compound & space group & functional & result \\
\hline
BiLaSb$_{2}$ & P4/mmm & r2SCAN+rVV10 & density of states at the Fermi level with spin-orbit coupling 0.64 per eV per atom \\
La$_{2}$PtRh$_{4}$Sn$_{3}$ & P-4m2 & DFT-r2SCAN & density of states at the Fermi level with spin-orbit coupling 0.60 per eV per atom \\
Bi$_{4}$Pd$_{2}$Pt & C2/m & r2SCAN+rVV10 & density of states at the Fermi level with spin-orbit coupling 0.45 per eV per atom \\
Mg2Cu2Au3 & Cmmm & DFT-r2SCAN & density of states at the Fermi level with spin-orbit coupling 0.29 per eV per atom \\
CSbY$_{2}$ & P6$_{3}$/mmc & DFT-r2SCAN & density of states at the Fermi level with spin-orbit coupling 0.28 per eV per atom \\
Al$_{3}$Cu$_{2}$HfNiY$_{2}$ & Amm2 & DFT-r2SCAN & density of states at the Fermi level with spin-orbit coupling 0.67 per eV per atom; E$_{coh}$ with spin-orbit coupling 4.65 eV per atom \\
Hf$_{3}$NRu & Cmcm & DFT-r2SCAN & density of states at the Fermi level with spin-orbit coupling 0.81 per eV per atom; E$_{coh}$ with spin-orbit coupling 6.89 eV per atom \\
GdCI & C2/m & r2SCAN+rVV10 & density of states at the Fermi level with spin-orbit coupling 0.21 per eV per atom \\
Ir$_{2}$K$_{3}$O$_{9}$Zr & P6$_{3}$/mmc & DFT-r2SCAN & density of states at the Fermi level with spin-orbit coupling 0.33 per eV per atom; E$_{coh}$ with spin-orbit coupling 4.89 eV per atom \\
Mg$_{7}$Sb & Fm-3m & DFT-r2SCAN & density of states at the Fermi level with spin-orbit coupling 0.37 per eV per atom \\
CaAu2 & P63/mmc & DFT-r2SCAN & density of states at the Fermi level with spin-orbit coupling 0.33 per eV per atom \\
kuramite Cu$_{3}$S$_{4}$Sn & - & DFT-r2SCAN & density of states at the Fermi level with spin-orbit coupling 0.49 per eV per atom \\